[HSE06 ΔSCF on r2SCAN geometries] amorphous InGaZnO4 quenched at 270 K/ps, In atom (with a share of the trapped electrons; neighbours O at 2.14, 2.23, 2.24, 2.38 and 2.63 Å; nearest metal In at 2.80 Å; 5.23 Å from the defect) at an O vacancy holding one H (charge -1; as H on metal; the missing O was bonded to 2 In and 2 Ga; nearest metals Ga at 1.8 Å, Ga at 2.3 Å, In at 2.5 Å, Zn at 3.4 Å and In at 3.5 Å) (remark: not checked against measurements; a learned potential made the glass; the structure isn't a minimum in HSE06; it may ionize in a larger cell; metals trap two of the electrons, and in HSE06 such forms are almost never as stable as charge +1; includes a lasting rearrangement of the glass; without the cell's charged background, about 0.2 eV higher per unit of positive charge): In 3d core-level shift (CLS) from the mean In binding energy in the pristine film = -0.20 eV
[r2SCAN on PBEsol geometries] YAl (Cmcm, No. 63), random substitution of aluminum by yttrium, 6.2 per 100 lattice sites, or 12% of the Al sites (remark: even the perfect host changes shape in PBEsol, so it may not keep this structure; a cell changed shape, which a film might not allow): N(EF) = 0.95 states/(eV atom)
[r2SCAN meta-GGA] substitutional Si on Co sites at the Σ11 (113)[1-10] symmetric tilt grain boundary of fluorite-type CoSi2, substituting on the most open Co site, one antisite atom per 0.94 nm² (remark: not checked against measurements): segregation energy E_seg (zero: solute substituting in bulk CoSi2, negative: bound) = 0.44 eV
[DD-r2SCAN] wurtzite GaN, V_N–V_Ga, in its lowest form at each charge (remark: not checked against measurements): relaxation volume of the defect with charge 0 = 7.7 Å^3, slope of the defect formation energy versus biaxial strain in the (001) plane (tensile positive) for charge state 0 = -158 meV/%, strain sensitivity of the defect formation energy under [100] uniaxial tensile stress, signed minimum over orientations (q = 0) = -73 meV/%, strain derivative of the defect formation energy for uniaxial stress along [100] (tensile strain positive), charge state 0, maximum over defect orientations = -43 meV/%
[RPBE] body-centered cubic W, Cu_W (remark: the same calculation in PBEsol missed its lab check): defect relaxation volume = -2.7 Å^3, slope of the defect formation energy versus biaxial strain in the (110) plane (tensile positive) = 59 meV/%, strain derivative of the defect formation energy under uniaxial tension along [100] = 22 meV/%
[HSE06-D3(BJ)//r2SCAN+rVV10] α-cristobalite SiO2(101) with 4.9 single silanols per nm², reaction O-SiMe2(NMe2)* + H → O-SiMe2* + HNMe2 (ligand's removal by a hydrogen atom; following O-H* + SiMe2(NMe2)2 → O-SiMe2(NMe2)* + HNMe2; the grafted Si is bonded to one O of the surface), 1.63 nm² cell (remark: not checked against measurements; the saddle covers only part of the step): activation barrier from the adsorbed state = 0.26 eV, TS energy vs. separated reactants = 0.22 eV, Ea,rev (from adsorbed products) = 0.03 eV, energetic span δE, max(Ej − Ei) with state j after state i, desorption included = 0.39 eV
[DFT (PBEsol)] perovskite SrTiO3 with 1 Hf for Ti in 4 formula units, (001) film at -3% biaxial strain, space group P4, pseudocubic axes a ≤ b (remark: not checked against measurements; for one orientation of the dopants; the cell is polar, so this may be a frozen ferroelectric's response; omits the quantum motion that keeps real SrTiO3 non-polar; includes local shifts around the defects): P_ion (formal charges) = 13.7 μC/cm²
[r2SCAN meta-GGA] an O vacancy near the interface of SiO2 on Si(001), 1.3 Å into the amorphous SiO2 from interface 1, total charge +1, reaction: Si-H-Si → Si-Si + H on a nearby anion (remark: one path at one site in one model; the products have a lower arrangement; not checked against measurements): reverse energy barrier = 1.44 eV, energy of the final state relative to the initial state = 0.85 eV
[HSE06 hybrid DFT] α-quartz GeO2 (P3121), B on Ge's site, in its lowest form at each charge (remark: the supercell may bias an open shell's anisotropy; not checked against measurements): lowest eigenvalue of the elastic dipole tensor in charge state 0 (positive for lattice expansion) = -5.2 eV, second-largest principal component of the elastic dipole tensor for charge state 0 (positive if the defect expands the lattice) = -3.4 eV, elastic dipole tensor, max. principal value (q = 0, > 0 for expansion) = 1.9 eV
[r2SCAN+rVV10//rev-vdW-DF2] dissociation of adsorbed Ir(CH2CCH2) into Ir* and CH2CCH2* on Ir(111) (remark: the same calculation in rev-vdW-DF2 missed its lab check): activation energy from the adsorbed reactant = 0.61 eV
[PBE0-D3(BJ)//ωB97X-D3(BJ)] Zn(NC4H8)⁺ + Cl + 2e⁻ channel in electron ionization of gaseous ZnCl(NC4H8), ligand: pyrrolidino (remark: not checked against measurements): thermochemical reaction threshold ΔE(0 K) = 11.40 eV
[rev-vdW-DF2] CHCC* on Al-terminated RuAl(100) (remark: this method missed its lab check): formation energy referenced to gas-phase CH4 and H2 = 4.81 eV